With r²SCAN, we obtain for an extra Ga atom in organosilicate glass (SiCOH) with two methyl groups to three Si (charge 0, mean over cells' lowest sites) (remark: not checked against measurements; the glass is a bond-switching model) a solution energy (against bulk Ga) of 2.59 eV and a solution energy (against a free Ga atom) of -0.25 eV.
Calculations on bismuth interstitial in amorphous Si₃N₄ (charge -1, Fermi level at mid-gap, mean over cells' lowest sites) with DD-PBE0 on r²SCAN geometries (remark: not checked against measurements; a learned potential made the glass; the guest binds to a flaw of the glass in some cells) yield a solution energy (against a free Bi atom) of 2.08 eV.
With RPBE on rescaled r²SCAN geometries, we obtain for carbon in an interstitial position (Cᵢ) in Mo [Im-3m] (most stable site, C next to 6 Mo, C taken from diamond) (remark: the same calculation in r2SCAN missed its lab check on heats of solution) a solution energy (without zero-point energy) of 1.26 eV.
With r²SCAN+rVV10 on rescaled r²SCAN geometries, we obtain for interstitial Cl in NiAl [Pm-3m] (most stable site, Cl next to 2 Ni and 2 Al, Cl taken from HCl with release of H2) (remark: not checked against measurements; the small cell strains the interstitial, raising its energy) a solution energy (without zero-point energy) of 6.60 eV and a solution energy (with zero-point energy from r2SCAN) of 6.61 eV.